Calculated properties

According to PBEsol, a neutral Sc vacancy (next to 3 As and 3 Te) in Sc6GeAs2Te3 in P-1 (36-atom cell) has a density of states within about 0.4 eV of the Fermi level of 0.298 states/eV per atom. At the LDA level, Sb on the Al site (6-fold site) in δ-Al₃Ni₂ (1-in-18 replacement) (remark: doubtful: it includes the strain energy of another functional's geometry) shows a substitution energy of 1.3 eV.